| Formula | System | Theory | Result |
|---|---|---|---|
| gaseous Mo(NtBu)Br | name: bromo(tert-butylimido)molybdenum | ωB97M-V//ωB97X-D3(BJ) | ground-state spin multiplicity (2S + 1) 4 |
| the reaction CH3OH* + Cl* → CH3O* + HCl* on Co(0001) | - | RPBE//rev-vdW-DF2 | E_act vs. separately adsorbed reactants 1.30 eV |